DFT results

According to PBE, CuCo2Ni (Pmm2) (sheared by +1.12% between the [100] and [001] axes) has an average nearest-neighbour interatomic distance of 2.473 Å, a minimum first-shell coordination distance d_min of Ni of 2.480 Å and a distance from nickel to the furthest atom in its first coordination sphere of 2.518 Å.
At the LDA level, alpha-quartz silicon dioxide (P3221) shows a relative energy E_rel (reference: C2221 structure) of -40.91 meV per atom.
At the HSE06@PBE level, Ga2AlB3N6 (Amm2) (at 6 gigapascals) shows a theoretical minimum direct energy gap of 3.601 eV.
According to PET-OMAD-S (machine-learned potential), VNbCSi (R3m) has an average volume per atom of 12.6 Å^3/atom.
According to RPBE, ZrTaVSi6 (P2) has an electronic density of states near the Fermi level (within about 0.2 eV) of 0.268 states/eV per atom.
At the r2SCAN level, ordered PbS0.5Se0.5 (R-3m) shows a mass per unit volume of 7.782 g/cm³, an average nearest-neighbour interatomic distance of 3.019 Å, a lattice parameter a of 4.296 Å, a cell length c of 21.04 Å and an average nearest-neighbor distance at the 6-coordinate Pb site of 3.038 Å.
According to PET-OMAD-S+D3(BJ) (machine-learned potential), ordered CdSe0.5Te0.5 (P-4m2) (-2.4% isotropic strain within the (001) plane) has an average volume per atom of 29.6 Å^3/atom.
According to vdW-DF, BaPbSn2O6 (Amm2) has an average volume per atom of 15.4 Å^3/atom.